DFT results

Hg5SeTe4 (I4/mmm)
functional: DFT-PBEsol
formation energy per atom: -0.07 eV/atom

Fe7Ru (Im-3m)
functional: MACE-MPA-0 (machine-learned potential)
formation energy per atom: 0.06 eV/atom

As2Ga6P3Sb (P3m1)
functional: DFT-PBE
formation energy per atom: -0.30 eV/atom

InHgB2C2 (P-3m1)
functional: rVV10
formation energy per atom: 0.40 eV/atom

C4Ge4Si7Ta (P3m1)
functional: SevenNet-l3i5 (machine-learned potential)
formation energy per atom: 0.19 eV/atom

monoclinic indium digermanate
functional: DFT-PBE
formation energy per atom: -1.62 eV/atom

K2CrF5 (C2/m)
functional: PBE+U
formation energy per atom: -3.13 eV/atom

HfMn (P-6m2)
functional: DFT-PBE
remark: not the ground state
formation energy per atom: 0.27 eV/atom